Computed values

r2SCAN+D3(BJ) run on ZnC2O4 (P21/c), Ga substituting for Zn, 1 in 6 finished: calculated widest gap near the Fermi level = 3.072 eV, calculated gap between filled and empty levels = 0.000 eV
optB88-vdW run on TiTa3Nb2Ge3 (No. 146) finished: density of states within about 0.4 eV of the Fermi level = 0.566 states/eV per atom
PBEsol run on RbLuO2 (No. 194), neutral vacant Rb site, 32-atom cell, chemical potentials of the pure elements finished: formation energy = 2.6 eV
r2SCAN+SOC run on Au3Ag2In4 (No. 156) finished: density of states within about 0.4 eV of the Fermi level = 0.342 states/eV per atom